With HISS, we obtain for a regular O atom (as a self-trapping site) near the interface of amorphous Al2O3 on amorphous InGa3Zn2O8 (1.9 Å into the amorphous Al2O3 from interface 2, at a site bonded to 2 Al, Fermi level at the VBM of amorphous InGa3Zn2O8) (remark: one site in one model; not checked against measurements) an E_f(+2) vs. as-built neutral site of -2.65 eV, an E_f(+1) vs. as-built neutral site of -1.29 eV and an E_f(0) vs. as-built neutral site of 0.00 eV.
Calculations on a regular Si atom (as a self-trapping site) near the interface of nitrided SiO2 on Si(001) (1.3 Å into the amorphous SiO2 from interface 1, at a site bonded to 2 N + 2 O, Fermi level at the VBM of Si) with r2SCAN meta-GGA (remark: one site in one model; not checked against measurements) yield an E_f(0) vs. as-built neutral site of 0.00 eV.
Calculations on a regular Si atom (as a self-trapping site) near the interface of SiO2 on Si3N4 (2.4 Å into the amorphous Si3N4 from interface 1, at a site bonded to 4 N, Fermi level at the VBM of amorphous Si3N4) with HSE06 hybrid DFT (remark: one site in one model; not checked against measurements) yield an E_f(0) vs. as-built neutral site of 0.00 eV, an E_f(-1) vs. as-built neutral site of 3.37 eV and an E_f(-2) vs. as-built neutral site of 7.56 eV.